Computed values

When HF2⁻-induced splitting of Si(OH)F2-OSiH3 (SiO2 model cluster) at its Si–O bond under aqueous conditions (3 extra explicit H2O, [etchant] = 1 M, associative pathway) is calculated with PBE0-D3(BJ)/SMD//B3LYP-D4 (remark: this method missed its lab check), the maximum Gibbs energy rise from the reactants or any minimum to a later transition state at 25 °C is 37.6 kJ/mol and the log10(k_Eyring/s⁻¹) per bond at 25 °C with 1 mol/L etchant is 6.2.
When the aqueous cleavage of the Si-H bond of SiH(SiH3)2-H (a cluster model of silicon) by OH⁻ with N(CH3)4⁺ (associative mechanism, 3 additional explicit waters, preformed etchant complex at 1 mol/L) is calculated with ωB97M-V/C-PCM//B3LYP-D4 (remark: this method missed its lab check; rough, as its top isn't a saddle), the maximum Gibbs energy rise from the reactants or any minimum to a later transition state at 25 °C is 59.4 kJ/mol and the log10 k (Eyring, per bond, k in s⁻¹, 25 °C, 1 M preassociated etchant) is 2.4.
We ran ωB97M-V/SMD//B3LYP-D4 on the aqueous cleavage of the Si-H bond of Si(GeH3)(OH)2-H (a cluster model of SiGe) by water (3 further explicit waters, in pure water, an alternative to the lowest path found, associative path) (remark: this method missed its lab check) and found that its maximum Gibbs energy rise from the reactants or any minimum to a later transition state at 25 °C is 102.2 kJ/mol.
When the aqueous cleavage of the Si-N bond of Si(OSiH3)2(NH2)-NHSiH3 (a cluster model of silicon oxynitride) by OH⁻ (3 further explicit waters, etchant at 1 mol/L, associative path) is calculated with LC-ωPBE-D3(BJ)/SMD//B3LYP-D4 (remark: this method missed its lab check; probably overstates the barrier, as another protonated group would leave first; ωB97M-V's Si-N barriers are far below those from measured etch rates), the ΔG‡(25 °C, largest rise from reactants or any earlier minimum, incl. off-path) is 55.7 kJ/mol and the log10(k_Eyring/s⁻¹) per bond at 25 °C with 1 mol/L etchant is 3.0.
We ran PBE0-D3(BJ)/SMD//B3LYP-D4 on the aqueous-phase oxidation of Ge(SiH3)(OH)2-SiH3 (a model cluster for SiGe) with Br2 at the Ge-Si bond (oxidation by a one-step mechanism, 1 mol dm⁻³ etchant, 3 explicit water molecules added) (remark: this method missed its lab check; ωB97M-V's barriers for Ge and SiGe are far above those from measured etch rates) and found that its maximum Gibbs energy rise from the reactants or any minimum to a later transition state at 25 °C is 59.8 kJ/mol and its log10(k_Eyring/s⁻¹) per bond at 25 °C with 1 mol/L etchant is 2.3.
We ran LC-ωPBE-D3(BJ)/SMD//B3LYP-D4 on the aqueous cleavage of the Ge-O bond of GeH(GeH3)2-OH (a cluster model of germanium) by HF (3 further explicit waters, etchant at 1 mol/L, an alternative to the lowest path found, direct path with no adduct) (remark: this method missed its lab check) and found that its maximum Gibbs energy rise from the reactants or any minimum to a later transition state at 25 °C is 66.3 kJ/mol.
We ran ωB97M-V/C-PCM//B3LYP-D4 on aqueous Ge–N bond cleavage by H2O in Ge(OH)3-NHGe(OH)3 (oxidized Ge nitride surface cluster) (3 additional explicit water molecules, pure water, associative mechanism) (remark: this method missed its lab check) and found that its maximum Gibbs energy rise from the reactants or any minimum to a later transition state at 25 °C is 69.2 kJ/mol and its log10(k_Eyring/s⁻¹) per bond at 25 °C in pure water is 0.7.
We ran LC-ωPBE-D3(BJ)/SMD//B3LYP-D4 on the aqueous oxidation of the Si-Si bond of SiF-Si at a corner of a ten-atom cage cut from silicon and capped with H, as on a (111) face (a cluster model of silicon) by H2O2 (with 3 extra water molecules treated explicitly, 1 mol L⁻¹ etchant, oxidation via a multistep mechanism) (remark: this method missed its lab check) and found that its maximum Gibbs energy rise from the reactants or any minimum to a later transition state at 25 °C is 105.4 kJ/mol and its log10(k_Eyring/s⁻¹) per bond at 25 °C with 1 mol/L etchant is -5.7.